Calculated properties

* ordered In0.5Al0.5P in P-4m2, Ti at the In position: HSE (remark: less sure for a partly filled d or f shell; this method missed its lab check) (+1/0) level relative to the valence band maximum 0.62 eV, (+1/0) level's depth below the conduction band minimum 1.64 eV, (0/-1) level relative to the valence band maximum 1.79 eV, (0/-1) level's depth below the conduction band minimum 0.47 eV
* ordered AlSb0.75As0.25 in P-43m, Cl at the Sb position, atomically ordered alloy: r²SCAN+rVV10 with HSE06 band edges (remark: spin-orbit coupling matters here, and is left out) (+2/0) level relative to the valence band maximum 0.69 eV, (+2/0) level's depth below the conduction band minimum 0.73 eV
* ferroelectric LiTaO3, Au at the Ta position: HSE (remark: spin-orbit coupling matters here, and is left out; less sure for a partly filled d or f shell; a charge may not be stable; the host's gap is unsure) (-2/-3) level relative to the valence band maximum 3.50 eV, (-2/-3) level's depth below the conduction band minimum 1.92 eV, (-3/-4) level relative to the valence band maximum 3.55 eV, (-3/-4) level's depth below the conduction band minimum 1.88 eV
* extra Tl atom in fluorosilicate glass (SiOF) with 7% F, average of the lowest-energy sites of the cells: r²SCAN (remark: not checked against measurements; the glass is a bond-switching model; a charge between them is left out, as it didn't stay on the guest; inside a band) (+3/+1) level relative to the valence band maximum -1.74 eV
* tetragonal SrTiO3, Ru at the Ti position, total magnetic moment 3 μB for q = +1 and 2 μB for q = 0: HSE (remark: depends on the cell's size; may include a distortion of the host itself) (+1/0) level relative to the valence band maximum 1.89 eV, (+1/0) level's depth below the conduction band minimum 1.46 eV
* substitutional Zn on the Hf site in freestanding 1T-HfS2 monolayer: r²SCAN+rVV10 (remark: such values missed their lab check) (+2/0) level relative to the valence band maximum -0.01 eV, (+2/0) level's depth below the conduction band minimum 1.63 eV, defect level ε(+2/0) with respect to the vacuum level -6.72 eV, (0/-2) level relative to the valence band maximum 0.75 eV, (0/-2) level's depth below the conduction band minimum 0.88 eV, defect level ε(0/-2) with respect to the vacuum level -5.96 eV
* rhombohedral BaTiO3, Nb at the Ba position: HSE (remark: less sure for a partly filled d or f shell; the host's gap is unsure) (+3/+2) level relative to the valence band maximum 2.55 eV, (+3/+2) level's depth below the conduction band minimum 1.61 eV, (+2/+1) level relative to the valence band maximum 3.59 eV, (+2/+1) level's depth below the conduction band minimum 0.57 eV
* MgZn3Se4 in P-43m, Ge on Zn's site, an ordered alloy: G0W0 from r²SCAN + r²SCAN relaxation energies (remark: the host's gap may be too narrow; not converged with the cell's size; not checked against measurements) (+2/+1) level relative to the valence band maximum 1.41 eV, (+1/0) level relative to the valence band maximum 1.57 eV
* ordered Mg0.75Cd0.25Te in P-43m, Sc at the Mg position, atomically ordered alloy: DD-RSH-CAM (remark: spin-orbit coupling matters here, and is left out; less sure for a partly filled d or f shell; this method missed its lab check) (+1/0) level relative to the valence band maximum 2.44 eV, (+1/0) level's depth below the conduction band minimum 0.92 eV
* MgO in Fm-3m, Co at the Mg position, total magnetic moment 1 μB for q = +2 and 0 μB for q = +1: r²SCAN (remark: the spin is unsure; a lower electronic state was found; this method missed its lab check) (+2/+1) level relative to the valence band maximum 0.09 eV, (+2/+1) level's depth below the conduction band minimum 5.61 eV
* Mo adsorbed on free-standing single-layer MoSi2N4: HSE (remark: such values missed their lab check) (+1/0) level relative to the valence band maximum 1.12 eV, (+1/0) level's depth below the conduction band minimum 1.17 eV, defect level ε(+1/0) with respect to the vacuum level -4.68 eV
* sinoite (Si2N2O), C at the N position paired with a N antisite on the O site, lowest formation energy configuration for each q: r²SCAN (remark: its two charges lie on unlike sites or axes; not checked against measurements) (0/-1) level relative to the valence band maximum 1.39 eV, pressure derivative of the (0/-1) level position above the valence-band maximum 59 meV/GPa, pressure coefficient of the energy separation from the (0/-1) level up to the CBM 8 meV/GPa
* anatase (TiO2), Al at the Ti position, total magnetic moment 2 μB for q = +1 and 1 μB for q = 0: HISS (remark: the same atoms are lower as another defect; the host itself traps this carrier about as well; this method missed its lab check) (+1/0) level relative to the valence band maximum 1.21 eV, (+1/0) level's depth below the conduction band minimum 3.26 eV
* zinc-blende AlAs, interstitial H, total magnetic moment 0 μB for q = +1 and 1 μB for q = 0: r²SCAN (remark: one charge is never the lowest (negative U); this method missed its lab check) (+1/0) level relative to the valence band maximum 1.31 eV, (+1/0) level's depth below the conduction band minimum 0.50 eV
* rutile GeO2, vanadium at the Ge position: DD-RSH-CAM (remark: less sure for a partly filled d or f shell; the host's gap may be too wide; this method missed its lab check) (+1/0) level relative to the valence band maximum 0.99 eV, (+1/0) level's depth below the conduction band minimum 4.21 eV, (0/-1) level relative to the valence band maximum 3.03 eV, (0/-1) level's depth below the conduction band minimum 2.16 eV
* ZB InP, Sb at the In position, lowest formation energy configuration for each q: r²SCAN (+2/+1) level relative to the valence band maximum 0.54 eV, pressure derivative of the (+2/+1) level position above the valence-band maximum 15 meV/GPa, pressure coefficient of the energy separation from the (+2/+1) level up to the CBM 71 meV/GPa
* monoclinic HfO2 in P21/c, Ti on Hf's site next to interstitial Li, net spin 0 μB at charge +1 and 1 μB at charge 0: DD-r²SCAN (+1/0) level relative to the valence band maximum 3.67 eV, (+1/0) level's depth below the conduction band minimum 2.91 eV
* wurtzite GaN in P63mc, Al at the Ga position paired with the N self-interstitial, lowest formation energy configuration for each q: HSE (remark: not checked against measurements) (+1/0) level relative to the valence band maximum 1.92 eV, pressure derivative of the (+1/0) level position above the valence-band maximum -13 meV/GPa, pressure coefficient of the energy separation from the (+1/0) level up to the CBM 51 meV/GPa
* cubic diamond (C), Al at a substitutional site paired with interstitial H, total magnetic moment 0 μB for q = 0 and 1 μB for q = -1: DD-r²SCAN (remark: the pair isn't bound at some charges) (0/-1) level relative to the valence band maximum 4.37 eV, (0/-1) level's depth below the conduction band minimum 1.22 eV
* zinc-blende GaAs in F-43m, interstitial Rh, lowest formation energy configuration for each q: HSE (+1/0) level relative to the valence band maximum 0.78 eV, pressure derivative of the (+1/0) level position above the valence-band maximum -3 meV/GPa, pressure coefficient of the energy separation from the (+1/0) level up to the CBM 120 meV/GPa
* Si2CN4 in Aea2, interstitial Pd: DD-RSH-CAM (remark: a lower state may be missing; less sure for a partly filled d or f shell; the carriers may be the host's own; a charge may not be stable; this method missed its lab check) (-2/-3) level relative to the valence band maximum 6.75 eV, (-2/-3) level's depth below the conduction band minimum 0.71 eV, (-3/-4) level relative to the valence band maximum 7.02 eV, (-3/-4) level's depth below the conduction band minimum 0.44 eV
* an extra Be atom in fluorosilicate glass (SiOF) with 7% F, mean over cells' lowest sites: PBEsol on r²SCAN geometries (remark: not checked against measurements; the glass is a bond-switching model) (+2/0) level relative to the valence band maximum 2.59 eV
* an extra Ga atom in amorphous Y2O3, mean over cells' lowest sites: PBEsol on r²SCAN geometries (remark: not checked against measurements; a learned potential made the glass; a charge between them is left out, as it didn't stay on the guest) (+3/+1) level relative to the valence band maximum 2.33 eV
* hexagonal La2O3 in P-3m1, Sb on La's site, net spin 0 μB at charge +2 and 1 μB at charge +1, in a metastable form at charge +1: DD-r²SCAN (remark: one charge is never the lowest (negative U)) (+2/+1) level relative to the valence band maximum 3.84 eV, (+2/+1) level's depth below the conduction band minimum 2.19 eV